First-principles data

A neutral ruthenium interstitial in monoclinic SnRuLa (space group C2/m, monoclinic) (supercell size: 36 atoms) was studied in r²SCAN+SOC, where its DOS near E_F (about ±0.4 eV) equals 0.542 states/eV per atom. Within MS-PBEl, a neutral Hf vacancy in HfZr3Sb2P2 (space group P3m1) (32-atom cell) is found to have a DOS near E_F (about ±0.4 eV) of 0.449 states/eV per atom. Within HSE06, a neutral carbon interstitial in tetragonal NiPt₄Ca₂Ge₃ (space group P-4m2, tetragonal) (supercell size: 30 atoms) is found to have a DOS near E_F (about ±0.4 eV) of 0.409 states/eV per atom. Within r2SCAN, a neutral lanthanum monovacancy in hexagonal PtLaSb (space group P6₃mc, hexagonal) (supercell size: 24 atoms) (remark: doubtful) is found to have a DOS near E_F (about ±0.4 eV) of 0.440 states/eV per atom. Lutetium replacing scandium in orthorhombic Sc₂Si₃ (space group Fdd2, orthorhombic) (1 in every 12 substituted) was studied in HISS, where its DOS near E_F (about ±0.4 eV) equals 0.272 states/eV per atom. Neutral aluminum on the titanium site in tetragonal AlPt₂Ti (space group P4/mmm, tetragonal) (-1% biaxial strain in the (001) plane, 48-atom supercell) was studied in HISS, where its DOS near E_F (about ±0.4 eV) equals 0.363 states/eV per atom. Within r2SCAN, aluminum replacing vanadium in hexagonal VB₂ (1 in every 8 substituted) is found to have a DOS near E_F (about ±0.4 eV) of 0.366 states/eV per atom. A neutral aluminum monovacancy in tetragonal AlZn₄Au₃Ba₂ (space group P-4m2, tetragonal) (supercell size: 40 atoms) was studied in HSE06, where its DOS near E_F (about ±0.4 eV) equals 0.430 states/eV per atom. A neutral Ga interstitial in Hf5Ga3 (space group P63/mcm) (32-atom cell) was studied in optB88-vdW, where its DOS near E_F (about ±0.4 eV) equals 0.773 states/eV per atom. Within r²SCAN+SOC, neutral niobium on the tantalum site in trigonal W₃Nb₂TaC₃ (space group P3m1, trigonal) (supercell size: 36 atoms) is found to have a DOS near E_F (about ±0.4 eV) of 0.352 states/eV per atom. Nb substituting for Ti in Ti2V3Fe (space group R-3m) (25% Nb) was studied in HSE12, where its DOS near E_F (about ±0.4 eV) equals 0.372 states/eV per atom. Within r2SCAN, tetragonal Sn₃In₅Au₄ (space group I-42m, tetragonal) is found to have a DOS near E_F (about ±0.4 eV) of 0.332 states/eV per atom.